Simulation summary

Within DFT-HSE06, BeZnSe₂ (Pmc2₁) is found to have a length of lattice vector a of 3.805 angstrom, a cell length b of 6.660 angstrom, a lattice parameter c of 6.296 angstrom, a crystallographic density Dx of 4.836 g cm⁻³, a mean nearest-neighbor separation of 2.291 angstrom and a closest atom–atom distance of 2.227 angstrom. A copper dopant on a magnesium site (Cu(Mg)) in MgZrIn₆ (P4/mmm) (1 in every 4 substituted) was studied in DFT-r2SCAN, where its length of lattice vector a equals 6.450 angstrom, its lattice parameter c equals 4.418 angstrom, its doped-site bond distance d_avg, averaged over the 12 nearest neighbours equals 3.296 angstrom and its atomic volume change ΔΩ/Ω0 equals -0.110 %. Within DFT-r2SCAN, S substituting for O (site 1 of 4) in Ag2ZnSiO4 (Pc) (1 in 16) is found to have a length of lattice vector a of 5.544 angstrom, a cell length b of 5.431 angstrom, a lattice parameter c of 8.826 angstrom, a mean separation between the doped site and its nearest neighbour (NN) of 2.147 angstrom and an atomic volume change ΔΩ/Ω0 of 2.929 %. Within DFT-r2SCAN, an antimony dopant on a cadmium site (Sb(Cd)) (site 2 of 2) in Cd₂HgZn₃Se₆ (P3m1) (12.5% Sb substitution) is found to have a length of lattice vector a of 4.154 angstrom, a lattice parameter c of 20.98 angstrom, a doped-site bond distance d_avg, averaged over the 4 nearest neighbours of 2.809 angstrom and an atomic volume change ΔΩ/Ω0 of 1.134 %. GeAs2Te4 (R-3m) was studied in r²SCAN+rVV10, where its length of lattice vector a equals 4.084 angstrom and its lattice parameter c equals 40.35 angstrom. Experiment gives it a = 4.083, c = 40.38 Å (trigonal). Within DFT-r2SCAN, an arsenic dopant on a phosphorus site (As(P)) in dittmarite-type KH₂CoPO₅ (1 in every 4 substituted) is found to have a length of lattice vector a of 5.608 angstrom, a cell length b of 8.288 angstrom, a lattice parameter c of 4.790 angstrom, a doped-site bond distance d_avg, averaged over the 4 nearest neighbours of 1.698 angstrom and an atomic volume change ΔΩ/Ω0 of 1.678 %. Within DFT-PBEsol, CoPtNi₂Al₄ (P4mm) is found to have a length of lattice vector a of 2.873 angstrom and a lattice parameter c of 11.88 angstrom. Within DFT-r2SCAN, a copper dopant on a silicon site (Cu(Si)) in pyrite-type SiN₂ (1 in every 8 substituted) is found to have a length of lattice vector a of 4.468 angstrom, a doped-site bond distance d_avg, averaged over the 6 nearest neighbours of 1.976 angstrom and an atomic volume change ΔΩ/Ω0 of 1.844 %. Cu substituting for Co in FeCo2F6 (P-31m) (1 in 6) was studied in DFT-PBEsol, where its length of lattice vector a equals 4.966 angstrom, its lattice parameter c equals 4.702 angstrom, its doped-site bond distance d_avg, averaged over the 6 nearest neighbours equals 2.093 angstrom and its atomic volume change ΔΩ/Ω0 equals 0.274 %. Within DFT-HSE06, KTlO₂ (R3̄m) is found to have a length of lattice vector a of 3.434 angstrom, a lattice parameter c of 18.35 angstrom, a crystallographic density Dx of 7.322 g cm⁻³, a mean nearest-neighbor separation of 2.413 angstrom and a closest atom–atom distance of 2.306 angstrom. When it is measured, a = 3.427 Å (CsCl2I type). Within DFT-r2SCAN, a nickel dopant on a niobium site (Ni(Nb)) in tetragonal perovskite KNbO₃ (16.7% Ni substitution) is found to have a length of lattice vector a of 3.961 angstrom, a lattice parameter c of 3.951 angstrom, a doped-site bond distance d_avg, averaged over the 6 nearest neighbours of 1.932 angstrom and an atomic volume change ΔΩ/Ω0 of -4.477 %. An iron dopant on a copper site (Fe(Cu)) in CuAu-type CuInS₂ (1 in every 8 substituted) was studied in DFT-r2SCAN, where its length of lattice vector a equals 3.937 angstrom, its lattice parameter c equals 5.503 angstrom, its doped-site bond distance d_avg, averaged over the 4 nearest neighbours equals 2.323 angstrom and its atomic volume change ΔΩ/Ω0 equals 0.510 %. TaVPd₆ (P4/mmm) was studied in DFT-r2SCAN, where its length of lattice vector a equals 5.569 angstrom and its lattice parameter c equals 3.877 angstrom. Within DFT-r2SCAN, MgSc₅Se₆ (C2/m) is found to have a length of lattice vector a of 6.686 angstrom, a cell length b of 11.61 angstrom, a lattice parameter c of 6.686 angstrom, a crystallographic density Dx of 4.907 g cm⁻³, a mean nearest-neighbor separation of 2.702 angstrom and a lattice angle β of the conventional cell of 109.5 degrees. Within DFT-r2SCAN, a gallium dopant on a silicon site (Ga(Si)) in Ba₂SiS₄ (P2₁/m) (1 in every 4 substituted) is found to have a length of lattice vector a of 6.765 angstrom, a cell length b of 6.619 angstrom, a lattice parameter c of 9.004 angstrom, a doped-site bond distance d_avg, averaged over the 4 nearest neighbours of 2.269 angstrom and an atomic volume change ΔΩ/Ω0 of -0.202 %. Within DFT-r2SCAN, Hg₃SSe₂ (Cmc2₁) is found to have a length of lattice vector a of 12.94 angstrom, a cell length b of 7.462 angstrom, a lattice parameter c of 7.049 angstrom, a crystallographic density Dx of 7.728 g cm⁻³, a mean nearest-neighbor separation of 2.603 angstrom and a closest atom–atom distance of 2.569 angstrom. Within DFT-PBEsol, Co2PtNi3 (Amm2) is found to have a length of lattice vector a of 4.071 angstrom, a cell length b of 2.570 angstrom, a lattice parameter c of 13.02 angstrom, a crystallographic density Dx of 11.92 g cm⁻³, a mean nearest-neighbor separation of 2.450 angstrom and a closest atom–atom distance of 2.416 angstrom. Within DFT-r2SCAN, Ag6Cu (Fmmm) is found to have a length of lattice vector a of 4.103 angstrom, a cell length b of 4.104 angstrom, a lattice parameter c of 27.41 angstrom, a crystallographic density Dx of 10.23 g cm⁻³, a mean nearest-neighbor separation of 2.805 angstrom and an average distance between Cu and its 12 nearest neighbours of 2.754 angstrom. A germanium dopant on an aluminum site (Ge(Al)) (site 2 of 7) in Al₇P₃As₄ (R3m) (1 in every 21 substituted) was studied in DFT-r2SCAN, where its length of lattice vector a equals 3.961 angstrom, its lattice parameter c equals 67.82 angstrom, its doped-site bond distance d_avg, averaged over the 4 nearest neighbours equals 2.476 angstrom and its atomic volume change ΔΩ/Ω0 equals 0.408 %. Within r²SCAN+D3(BJ), In2TeSe (Cm) is found to have a length of lattice vector a of 11.87 angstrom, a cell length b of 4.253 angstrom and a lattice parameter c of 5.034 angstrom. An arsenic dopant on a silicon site (As(Si)) (next to 2 Ir, 2 Ni, 2 Pt and 2 Si) in IrPtNi₂Si₄ (Pm) (6.25% As substitution) was studied in DFT-r2SCAN, where its length of lattice vector a equals 7.879 angstrom, its cell length b equals 3.477 angstrom, its lattice parameter c equals 7.930 angstrom, its doped-site bond distance d_avg, averaged over the 8 nearest neighbours equals 2.561 angstrom and its atomic volume change ΔΩ/Ω0 equals 0.882 %. Within DFT-PBEsol, an antimony dopant on a selenium site (Sb(Se)) in MgIn₂Se₄ (Fd3̄m) (3.12% Sb substitution) is found to have a length of lattice vector a of 11.32 angstrom, a doped-site bond distance d_avg, averaged over the 4 nearest neighbours of 2.844 angstrom and an atomic volume change ΔΩ/Ω0 of 0.800 %. Within r²SCAN+D3(BJ), a zinc dopant on a bismuth site (Zn(Bi)) (next to 3 Bi) in sulphotsumoite (Bi₃Te₂S) (16.7% Zn substitution) is found to have a length of lattice vector a of 4.220 angstrom, a lattice parameter c of 23.56 angstrom, a doped-site bond distance d_avg, averaged over the 3 nearest neighbours of 2.758 angstrom and an atomic volume change ΔΩ/Ω0 of -5.932 %. Cu₃SiTe₄ (I4̄2m) was studied in DFT-r2SCAN, where its length of lattice vector a equals 5.883 angstrom and its lattice parameter c equals 11.85 angstrom.